DFT-PBEsol gives ZrCo₃B₂ in P6/mmm (remark: not checked against measurements; the lattice has imaginary phonons at 295 K in one or more functionals) a Fermi surface area summed over both spins of 31.3 Å⁻², a mean Fermi velocity of 4.37 ×10⁵ m/s and a density of states at the Fermi level of 0.562 states/(eV atom).
r2SCAN with spin–orbit coupling gives Ni5Al3 in Cmmm (with the a axis shorter than b) (remark: not checked against measurements) a Fermi surface area summed over both spins of 24.3 Å⁻², a mean Fermi velocity of 4.25 ×10⁵ m/s and a density of states at the Fermi level of 0.474 states/(eV atom).
RPBE predicts that C15 Al2Sc in Fd-3m (remark: not checked against measurements) has a Fermi surface area summed over both spins of 21.7 Å⁻², a mean Fermi velocity of 4.49 ×10⁵ m/s and a density of states at the Fermi level of 0.629 states/(eV atom).
hybrid DFT (HSE06) gives ScCo₂Si₂ in I4/mmm (remark: not checked against measurements; this method has a lower state, which isn't used) a Fermi surface area summed over both spins of 20.5 Å⁻², a mean Fermi velocity of 7.44 ×10⁵ m/s and a density of states at the Fermi level of 0.238 states/(eV atom).
hybrid DFT (HSE06) predicts that LiBi in P4/mmm (remark: not checked against measurements) has a Fermi surface area summed over both spins of 29.9 Å⁻², a mean Fermi velocity of 16.5 ×10⁵ m/s and a density of states at the Fermi level of 0.287 states/(eV atom).
r2SCAN with spin–orbit coupling gives C14 Laves phase LuOs₂ (remark: not checked against measurements) a Fermi surface area summed over both spins of 23.7 Å⁻², a mean Fermi velocity of 2.85 ×10⁵ m/s and a density of states at the Fermi level of 1.01 states/(eV atom).
DFT-PBEsol predicts that hcp Ca in P6₃/mmc (remark: not checked against measurements) has a Fermi surface area summed over both spins of 14.4 Å⁻², a mean Fermi velocity of 4.53 ×10⁵ m/s and a density of states at the Fermi level of 0.911 states/(eV atom).
TASK gives β-brass (CuZn) in Pm-3m (remark: not checked against measurements) a Fermi surface area summed over both spins of 42.8 Å⁻², a mean Fermi velocity of 15.0 ×10⁵ m/s and a density of states at the Fermi level of 0.222 states/(eV atom).
RPBE predicts that Li₅Ni₃N₃ in P6̄2m (remark: not checked against measurements) has a Fermi surface area summed over both spins of 25.3 Å⁻², a mean Fermi velocity of 5.66 ×10⁵ m/s and a density of states at the Fermi level of 0.333 states/(eV atom).
LAK gives Li₂PdIn in F4̄3m (remark: not checked against measurements) a Fermi surface area summed over both spins of 34.2 Å⁻², a mean Fermi velocity of 10.2 ×10⁵ m/s and a density of states at the Fermi level of 0.346 states/(eV atom).
DFT-PBEsol gives Li₂AgIn in F4̄3m (remark: not checked against measurements) a Fermi surface area summed over both spins of 31.9 Å⁻², a mean Fermi velocity of 10.9 ×10⁵ m/s and a density of states at the Fermi level of 0.320 states/(eV atom).
r2SCAN with spin–orbit coupling predicts that Cu₃Sn in P6₃/mmc (remark: not checked against measurements) has a Fermi surface area summed over both spins of 30.7 Å⁻², a mean Fermi velocity of 10.8 ×10⁵ m/s and a density of states at the Fermi level of 0.251 states/(eV atom).
TASK gives CaF2-type PtAl₂ (remark: not checked against measurements) a Fermi surface area summed over both spins of 37.2 Å⁻², a mean Fermi velocity of 11.8 ×10⁵ m/s and a density of states at the Fermi level of 0.354 states/(eV atom).
LAK predicts that LiCu2Si in Fm-3m (remark: not checked against measurements) has a Fermi surface area summed over both spins of 33.3 Å⁻², a mean Fermi velocity of 11.1 ×10⁵ m/s and a density of states at the Fermi level of 0.218 states/(eV atom).
r2SCAN with spin–orbit coupling predicts that θ-TaN in P-6m2 (remark: not checked against measurements) has a Fermi surface area summed over both spins of 0.453 Å⁻², a mean Fermi velocity of 4.29 ×10⁵ m/s and a density of states at the Fermi level of 0.0155 states/(eV atom).
DFT-PBEsol predicts that Re₃B in Cmcm (remark: not checked against measurements; the lattice has imaginary phonons at 295 K in one or more functionals) has a Fermi surface area summed over both spins of 33.2 Å⁻², a mean Fermi velocity of 4.99 ×10⁵ m/s and a density of states at the Fermi level of 0.578 states/(eV atom).
hybrid DFT (HSE06) gives Hf2Si in I4/mcm (remark: not checked against measurements) a Fermi surface area summed over both spins of 14.1 Å⁻², a mean Fermi velocity of 6.36 ×10⁵ m/s and a density of states at the Fermi level of 0.299 states/(eV atom).
RPBE predicts that rock-salt LuS in Fm3̄m (remark: not checked against measurements) has a Fermi surface area summed over both spins of 31.5 Å⁻², a mean Fermi velocity of 9.63 ×10⁵ m/s and a density of states at the Fermi level of 0.454 states/(eV atom).
LAK predicts that cubic Laves phase Al2Lu in Fd-3m (remark: not checked against measurements) has a Fermi surface area summed over both spins of 21.8 Å⁻², a mean Fermi velocity of 5.70 ×10⁵ m/s and a density of states at the Fermi level of 0.532 states/(eV atom).
LAK predicts that B1 HfN (remark: not checked against measurements) has a Fermi surface area summed over both spins of 46.1 Å⁻², a mean Fermi velocity of 11.8 ×10⁵ m/s and a density of states at the Fermi level of 0.295 states/(eV atom).
TASK gives CaCu₄In in F4̄3m (remark: not checked against measurements) a Fermi surface area summed over both spins of 25.8 Å⁻², a mean Fermi velocity of 6.68 ×10⁵ m/s and a density of states at the Fermi level of 0.443 states/(eV atom).
DFT (r2SCAN) gives Ni₃Sn in Pmmn (axes labelled so that a is shorter than b) (remark: not checked against measurements) a Fermi surface area summed over both spins of 30.1 Å⁻², a mean Fermi velocity of 4.30 ×10⁵ m/s and a density of states at the Fermi level of 0.570 states/(eV atom).
DFT (r2SCAN) predicts that delta-WC (remark: not checked against measurements) has a Fermi surface area summed over both spins of 10.9 Å⁻², a mean Fermi velocity of 5.63 ×10⁵ m/s and a density of states at the Fermi level of 0.136 states/(eV atom).
RPBE predicts that Cu₃Al in Pmmn (axes labelled so that a is shorter than b) (remark: not checked against measurements) has a Fermi surface area summed over both spins of 39.4 Å⁻², a mean Fermi velocity of 10.0 ×10⁵ m/s and a density of states at the Fermi level of 0.343 states/(eV atom).